First-principles data

* Zr6ZnTe2 (space group P-62m): r2SCAN room-temperature resistivity 83.9 uOhm cm
* Ta₂AlC MAX phase (space group P6₃/mmc, hexagonal): r2SCAN room-temperature resistivity 13.4 uOhm cm; vs expt.: resistivity = 25.6 μΩ cm (ceramic)
* Zr₄AlN₂ (space group Cmcm, orthorhombic): r2SCAN room-temperature resistivity 41.1 uOhm cm
* Hf₆C₅ (space group C2/m, monoclinic): r2SCAN room-temperature resistivity 17.2 uOhm cm
* Y₂Rh₃In₅ (space group Cmc2₁, orthorhombic): r2SCAN room-temperature resistivity 64.0 uOhm cm
* RbPd5Sb3 (space group Cmcm): r2SCAN room-temperature resistivity 46.9 uOhm cm
* Zr5O2 (space group C2/c): r2SCAN room-temperature resistivity 79.5 uOhm cm
* Hf2ZrC2 (space group C2/m): PBEsol room-temperature resistivity 18.8 uOhm cm